According to AM05, Hf2Co2Cu in P4/mbm, tetragonal (at the lattice parameters of Hf2Co2Au) has a density of states within about 0.2 eV of the Fermi energy of 0.951 states/eV per atom.

At the HSE06 hybrid DFT level, Ni5PbSi in P4/mmm, tetragonal (at the lattice parameters of Ni5GeSi) shows a theoretical E_g of 0.0 eV.